Calculated properties

Within PBE0-D3(BJ), the gas-phase reaction NI2 → NI + I is found to have an initial-state N-I bond length for the ligand that is lost of 2.020 Å, a Σ(Wiberg-Mayer bond orders) to the leaving ligand of 1.17, a relaxed force constant of the cleaved bond, before cleavage of 229 N/m, a Σq_Bader over the atoms of the leaving ligand, reactant state of 0.35 e and an electronic bond dissociation energy without fragment relaxation of 160 kJ/mol.